{"compound": "bare Cu2O(111) surface", "system": "F atom (bonded to 2 Cu of the surface) of reacted NF3 (split into NO (with O from the slab, with no bond to the surface) and 3 × F (on Cu)), coverage 0.81 × 10¹⁴ cm⁻²", "method": "r2SCAN on r2SCAN+rVV10 geometries", "remark": "another termination may be more stable; the surface is metastable, as it has a lower form; includes a rearrangement of the slab; other products may be lower", "net Bader charge of the fluorine atom in the ground state [e]": -0.66}
{"compound": "fluorinated monoclinic HfO2(-111), with 18.3 F per nm²", "system": "surface F atom (bonded to Hf; 0.5 Å below the adsorbate-free surface's top heavy atom; one of 2 alike) beside intact adsorbed CoCp(CO)2, coverage 0.76 per nm²", "method": "r2SCAN on r2SCAN+rVV10 geometries", "remark": "the surface is metastable, as it has a lower form; a bond of the surface opens", "net Bader charge of the fluorine atom in the ground state [e]": -0.68, "initial-state ΔBE(F 1s) range across like atoms (max − min) [eV]": 0.18}
{"compound": "bare β-Si3N4 (0001) surface", "system": "F atom (bonded to C; one of 3 alike) of intact adsorbed CF4, coverage 0.67 × 10¹⁴ cm⁻²", "method": "r2SCAN on r2SCAN+rVV10 geometries", "remark": "the surface is metastable, as it has a lower form; at best metastable, as a reacted form is lower; less sure, as electrons probably drifted into a level that the hole pulls down", "Bader charge of F with the core hole (hole charge included) [e]": 0.09, "number of electrons gained by the adsorbate on core-hole formation from Bader analysis, which overestimates the charge transfer": 0.10}
{"compound": "ZnO(10-10) (wurtzite), fluorinated, 11.9 F per square nanometre", "system": "F atom (in F5Mo; bonded to Mo; one of 3 alike) of reacted MoF6 (split into F5MoO (with O from the slab, on Zn) and F (on Zn)), coverage 0.75 × 10¹⁴ cm⁻²", "method": "r2SCAN on r2SCAN+rVV10 geometries", "remark": "the surface is metastable, as it has a lower form; other products may be lower", "net Bader charge of the fluorine atom in the ground state [e]": -0.54, "initial-state ΔBE(F 1s) range across like atoms (max − min) [eV]": 0.29}
{"compound": "Si(111), with one Cl on each top Si atom", "system": "F atom (bonded to Si of the surface; F-surface Si 1.57 Å; one of 2 alike) of reacted ClF3 (split into Cl (on Si), 2 × F (on Si) and Cl2FSi (with Cl2Si from the slab, with no bond to the surface)), coverage 0.87 per nm²", "method": "r2SCAN on r2SCAN+rVV10 geometries", "remark": "other products may be lower", "net Bader charge of the fluorine atom in the ground state [e]": -0.82, "Bader charge of F with the core hole (hole charge included) [e]": -0.01, "number of electrons gained by the adsorbate on core-hole formation from Bader analysis, which overestimates the charge transfer": 0.22, "initial-state ΔBE(F 1s) range across like atoms (max − min) [eV]": 0.07}
{"compound": "F-covered AlN(0001) (3 F per 4 topmost Al)", "system": "F atom (bonded to 2 Al of the surface) of reacted CF2 (split into C (on Al and N) and 2 × F (on Al)), coverage 1.00 × 10¹⁴ cm⁻²", "method": "r2SCAN on r2SCAN+rVV10 geometries", "remark": "the slab has an unscreened polarization field; other products may be lower", "net Bader charge of the fluorine atom in the ground state [e]": -0.93, "Bader charge of F with the core hole (hole charge included) [e]": -0.11, "number of electrons gained by the adsorbate on core-hole formation from Bader analysis, which overestimates the charge transfer": 0.17}
{"compound": "a-SiO2 carrying 2.1 trimethylsilyloxy groups and 2.1 OH per square nanometre", "system": "F atom (bonded to Mo; one of 6 alike) of intact adsorbed MoF6, coverage 0.69 × 10¹⁴ cm⁻²", "method": "r2SCAN on r2SCAN+rVV10 geometries", "remark": "one small patch, and a learned potential made the glass; the surface is metastable, as it has a lower form; at best metastable, as a reacted form is lower; less sure, as electrons probably drifted into a level that the hole pulls down", "Bader charge of F with the core hole (hole charge included) [e]": 0.05, "number of electrons gained by the adsorbate on core-hole formation from Bader analysis, which overestimates the charge transfer": 0.17}
{"compound": "V2N", "space_group": "P-31m", "system": "F trapped at a vacancy of N, the lowest of the inequivalent N sites, F next to 6 V", "method": "r2SCAN", "Bader charge on F [e]": -0.88, "F Bader volume [Å3]": 8.1}